{"compound": "NbRh8 intermetallic", "space_group": "I4/mmm", "system": "(110) face, 11.4 Å thick layer", "method": "r2SCAN", "surface energy [J/m²]": 2.45}
{"compound": "SrO2", "space_group": "Immm", "system": "(010) surface, 10.9 Å film", "method": "MACE-MPA-0 (machine-learned potential)", "surface energy [J/m²]": 0.91}